Computed values

PET-OMat-S (machine-learned potential) run on BeAl2Te4 (space group I-4) finished: elastic constant C44 = 28.67 GPa, Poisson's ratio (Hill average) = 0.229, longitudinal speed of sound in a polycrystal = 3.719 km/s, transverse speed of sound in a polycrystal = 2.206 km/s, elastic Debye temperature = 235.3 K
PET-MAD-S 1.6 (machine-learned potential) run on Zr5Zn (space group P4/mmm) finished: elastic constant C44 = 54.13 GPa, Poisson's ratio (Hill average) = 0.362, longitudinal speed of sound in a polycrystal = 4.137 km/s, transverse speed of sound in a polycrystal = 1.924 km/s, elastic Debye temperature = 230.6 K
PET-OMat-S (machine-learned potential) run on CaNi2Si (space group R-3m) finished: elastic constant C44 = 17.74 GPa, Poisson's ratio (Hill average) = 0.302, longitudinal speed of sound in a polycrystal = 5.293 km/s, transverse speed of sound in a polycrystal = 2.821 km/s, elastic Debye temperature = 365.2 K
rVV10 run on AgCN (space group P6mm) (remark: doubtful: it relaxed to a cell whose proportions differ from the given one's by over 8%) finished: elastic constant C44 = -0.08 GPa
GGA-PBEsol run on ZrCu2In (space group Fm-3m), at 4 GPa finished: elastic constant C44 = 87.37 GPa, Poisson's ratio (Hill average) = 0.321, longitudinal speed of sound in a polycrystal = 5.117 km/s, transverse speed of sound in a polycrystal = 2.629 km/s, elastic Debye temperature = 351.4 K
PET-MAD-S 1.6+D3(BJ) (machine-learned potential) run on CsGeSb (space group P3m1) finished: elastic constant C44 = 19.18 GPa, Poisson's ratio (Hill average) = 0.234, longitudinal speed of sound in a polycrystal = 3.005 km/s, transverse speed of sound in a polycrystal = 1.771 km/s, elastic Debye temperature = 178.0 K
SevenNet-0+D3(BJ) (machine-learned potential) run on Cs3Rb2AgSb2 (space group R-3m) finished: elastic constant C44 = 5.38 GPa, Poisson's ratio (Hill average) = 0.302, longitudinal speed of sound in a polycrystal = 2.334 km/s, transverse speed of sound in a polycrystal = 1.243 km/s, elastic Debye temperature = 118.0 K
PET-OMat-S+D3(BJ) (machine-learned potential) run on Ga3Al2As4Sb (space group R3m) finished: elastic constant C44 = 32.08 GPa, Poisson's ratio (Hill average) = 0.259, Vickers hardness (empirical estimate) = 5.421 GPa, longitudinal speed of sound in a polycrystal = 4.840 km/s, transverse speed of sound in a polycrystal = 2.759 km/s, elastic Debye temperature = 316.1 K
MACE-MPA-0 (machine-learned potential) run on Al5As3Bi2 (space group R3m) finished: elastic constant C44 = 20.23 GPa, Poisson's ratio (Hill average) = 0.325, longitudinal speed of sound in a polycrystal = 4.222 km/s, transverse speed of sound in a polycrystal = 2.150 km/s, elastic Debye temperature = 239.8 K
SevenNet-0 (machine-learned potential) run on TiAgZn (space group P-6m2) finished: elastic constant C44 = 22.93 GPa, Poisson's ratio (Hill average) = 0.399, longitudinal speed of sound in a polycrystal = 4.269 km/s, transverse speed of sound in a polycrystal = 1.752 km/s, elastic Debye temperature = 231.7 K
PET-OMAD-S (machine-learned potential) run on SrPtGa2Si (space group I4mm) finished: elastic constant C44 = 45.98 GPa, Poisson's ratio (Hill average) = 0.309, longitudinal speed of sound in a polycrystal = 4.127 km/s, transverse speed of sound in a polycrystal = 2.169 km/s, elastic Debye temperature = 268.6 K
PET-OMAD-S (machine-learned potential) run on GaAl5N5Sb (space group R3) finished: elastic constant C44 = 59.51 GPa, Poisson's ratio (Hill average) = 0.277, longitudinal speed of sound in a polycrystal = 7.453 km/s, transverse speed of sound in a polycrystal = 4.140 km/s, elastic Debye temperature = 585.7 K
r²SCAN run on Ta2WTi (space group F-43m) finished: elastic constant C44 = 65.51 GPa, Poisson's ratio (Hill average) = 0.369, longitudinal speed of sound in a polycrystal = 4.400 km/s, transverse speed of sound in a polycrystal = 2.003 km/s, elastic Debye temperature = 261.1 K
SevenNet-0 (machine-learned potential) run on HfTiWPd (space group P4mm) finished: elastic constant C44 = 21.84 GPa, Poisson's ratio (Hill average) = 0.447, longitudinal speed of sound in a polycrystal = 3.940 km/s, transverse speed of sound in a polycrystal = 1.224 km/s, elastic Debye temperature = 160.4 K
PET-OMAD-S (machine-learned potential) run on K2AgRhH6 (space group P-3m1) finished: elastic constant C44 = 4.98 GPa, Poisson's ratio (Hill average) = 0.278
MACE-MPA-0 (machine-learned potential) run on ordered Ir2NiAl0.5In2.5 (space group I4/mmm) finished: elastic constant C44 = 70.78 GPa, Poisson's ratio (Hill average) = 0.369, longitudinal speed of sound in a polycrystal = 4.233 km/s, transverse speed of sound in a polycrystal = 1.930 km/s, elastic Debye temperature = 256.7 K
SevenNet-0 (machine-learned potential) run on Ca2Mg3La (space group P4/mmm) finished: elastic constant C44 = 15.58 GPa, Poisson's ratio (Hill average) = 0.327, longitudinal speed of sound in a polycrystal = 3.943 km/s, transverse speed of sound in a polycrystal = 1.998 km/s, elastic Debye temperature = 211.8 K
GGA-PBEsol run on defect chalcopyrite ZnAl2Se4 finished: elastic constant C44 = 36.29 GPa, Poisson's ratio (Hill average) = 0.250, longitudinal speed of sound in a polycrystal = 4.190 km/s, transverse speed of sound in a polycrystal = 2.421 km/s, elastic Debye temperature = 279.0 K
PET-OMat-S (machine-learned potential) run on KLi2P (space group R-3m) finished: elastic constant C44 = 4.83 GPa, Poisson's ratio (Hill average) = 0.229, longitudinal speed of sound in a polycrystal = 5.123 km/s, transverse speed of sound in a polycrystal = 3.038 km/s, elastic Debye temperature = 354.8 K
PET-OMAD-S (machine-learned potential) run on TiNbCu2Si4 (space group P4mm) finished: elastic constant C44 = 109.9 GPa, Poisson's ratio (Hill average) = 0.249, longitudinal speed of sound in a polycrystal = 6.662 km/s, transverse speed of sound in a polycrystal = 3.852 km/s, elastic Debye temperature = 533.9 K
SevenNet-l3i5+D3(BJ) (machine-learned potential) run on Sr2OsO6 (space group P-3) finished: elastic constant C44 = 22.72 GPa, Poisson's ratio (Hill average) = 0.337, longitudinal speed of sound in a polycrystal = 4.480 km/s, transverse speed of sound in a polycrystal = 2.221 km/s, elastic Debye temperature = 315.7 K
PET-OMAD-S (machine-learned potential) run on ordered Ge0.25Si0.75 (space group P-3m1) finished: elastic constant C44 = 40.21 GPa, Poisson's ratio (Hill average) = 0.257, Vickers hardness (empirical estimate) = 7.243 GPa, longitudinal speed of sound in a polycrystal = 6.809 km/s, transverse speed of sound in a polycrystal = 3.894 km/s, elastic Debye temperature = 470.0 K
HSE06 run on PtGe2 (space group Fm-3m) finished: elastic constant C44 = 15.32 GPa, Poisson's ratio (Hill average) = 0.438, longitudinal speed of sound in a polycrystal = 3.842 km/s, transverse speed of sound in a polycrystal = 1.275 km/s, elastic Debye temperature = 164.8 K
SevenNet-0 (machine-learned potential) run on PtGaSi (space group P4/nmm) (remark: doubtful: it relaxed to a cell whose proportions differ from the given one's by over 8%) finished: elastic constant C44 = 26.13 GPa, Poisson's ratio (Hill average) = 0.422, longitudinal speed of sound in a polycrystal = 4.112 km/s, transverse speed of sound in a polycrystal = 1.512 km/s, elastic Debye temperature = 198.8 K
GGA-PBEsol run on defect chalcopyrite ZnGa2Se4 finished: elastic constant C44 = 36.36 GPa, highest zone-centre vibration of the computed cell = 253.8 cm⁻¹, Poisson's ratio (Hill average) = 0.245, longitudinal speed of sound in a polycrystal = 3.853 km/s, transverse speed of sound in a polycrystal = 2.238 km/s, elastic Debye temperature = 258.0 K
MACE-MPA-0 (machine-learned potential) run on ScZrPd4Ga2 (space group P-6m2) finished: elastic constant C44 = 34.42 GPa, Poisson's ratio (Hill average) = 0.345, longitudinal speed of sound in a polycrystal = 4.703 km/s, transverse speed of sound in a polycrystal = 2.286 km/s, elastic Debye temperature = 294.1 K
PET-MAD-S 1.6 (machine-learned potential) run on TaRh2Ga (space group P4/mmm) finished: elastic constant C44 = 103.2 GPa, Poisson's ratio (Hill average) = 0.306, longitudinal speed of sound in a polycrystal = 5.027 km/s, transverse speed of sound in a polycrystal = 2.660 km/s, elastic Debye temperature = 362.3 K
PET-OMAD-S (machine-learned potential) run on ordered AlAs0.5Sb0.5 (space group P3m1) finished: elastic constant C44 = 25.79 GPa, Poisson's ratio (Hill average) = 0.280, Vickers hardness (empirical estimate) = 4.437 GPa, longitudinal speed of sound in a polycrystal = 4.895 km/s, transverse speed of sound in a polycrystal = 2.705 km/s, elastic Debye temperature = 303.2 K
PET-OMAD-S (machine-learned potential) run on In4AlSb5 (space group R3m) finished: elastic constant C44 = 18.99 GPa, Poisson's ratio (Hill average) = 0.281, Vickers hardness (empirical estimate) = 3.262 GPa, longitudinal speed of sound in a polycrystal = 3.613 km/s, transverse speed of sound in a polycrystal = 1.994 km/s, elastic Debye temperature = 205.3 K
PET-OMAD-S (machine-learned potential) run on SrAl2P2 (space group P63/mmc) finished: elastic constant C44 = 44.64 GPa, Poisson's ratio (Hill average) = 0.218, longitudinal speed of sound in a polycrystal = 6.416 km/s, transverse speed of sound in a polycrystal = 3.854 km/s, elastic Debye temperature = 451.0 K
GGA-PBEsol run on Li2HgPbTe4 (space group I-42m) finished: elastic constant C44 = 5.72 GPa, highest zone-centre vibration of the computed cell = 355.5 cm⁻¹, Poisson's ratio (Hill average) = 0.382, longitudinal speed of sound in a polycrystal = 2.441 km/s, transverse speed of sound in a polycrystal = 1.069 km/s, elastic Debye temperature = 112.5 K
PET-OMAD-S (machine-learned potential) run on TaRuN (space group P4/nmm) finished: elastic constant C44 = 131.6 GPa, Poisson's ratio (Hill average) = 0.282, longitudinal speed of sound in a polycrystal = 6.036 km/s, transverse speed of sound in a polycrystal = 3.325 km/s, elastic Debye temperature = 485.2 K